With MACE-MPA-0 (machine-learned potential), we obtain for ordered Sn0.5Si0.5C [R3m, No. 160] (remark: doubtful: it includes the strain energy of another functional's geometry) an E_f of 0.8 eV per atom.
With DFT (LDA), we obtain for CaZrN2 [I-42d, No. 122] (remark: doubtful: it includes the strain energy of another functional's geometry) an E_f of -1.6 eV per atom.
Calculations on C10H10Cl4N2Pt [C2/m, No. 12] with rVV10 yield an E_f of -0.3 eV per atom.
Calculations on WSnS2Se2 [R3m, No. 160] with r²SCAN+D3(BJ) yield an E_f of -0.4 eV per atom.
With r²SCAN+D3(BJ), we obtain for SeOCl2 [Pca2_1, No. 29] an E_f of -0.6 eV per atom.
With DFT-HSE06, we obtain for La4Au3Ge [Pmm2, No. 25] an E_f of -0.8 eV per atom.
Calculations on ordered Ga0.875Al0.125Se [P3m1, No. 156] with rSCAN (remark: doubtful: it includes the strain energy of another functional's geometry) yield an E_f of -0.7 eV per atom.
Calculations on Zn2Ge2As3P [C2, No. 5] with DFT-r2SCAN yield an E_f of -0.2 eV per atom.
Calculations on molybdenum diphosphide (MoP2) [Pa-3, No. 205] with DFT-HSE06 (remark: doubtful: it includes the strain energy of another functional's geometry) yield an E_f of 0.1 eV per atom.
With TPSS, we obtain for CaScPb6 [P4/mmm] (remark: doubtful: it includes the strain energy of another functional's geometry) an E_f of -0.2 eV per atom.
Calculations on Ti2TaFe [I4/mmm] with DFT-r2SCAN (remark: doubtful: it includes the strain energy of another functional's geometry) yield an E_f of 0.0 eV per atom.
Calculations on Ru3PtNi2 [Cmmm] with SevenNet-0 (machine-learned potential) yield an E_f of 0.1 eV per atom.
With PET-MAD-S 1.6+D3(BJ) (machine-learned potential), we obtain for YInCl6 [C2/c, No. 15] an E_f of -2.1 eV per atom.
With DFT-PBEsol, we obtain for In2Sc3BN6 [Pm] an E_f of -0.9 eV per atom.
Calculations on Ir3NiSi2 [I-42d] with vdW-DF-cx (remark: doubtful: it includes the strain energy of another functional's geometry) yield an E_f of -0.4 eV per atom.
Calculations on BaSn [P4/mmm, No. 123] with RPA@r²SCAN yield an E_f of -0.6 eV per atom.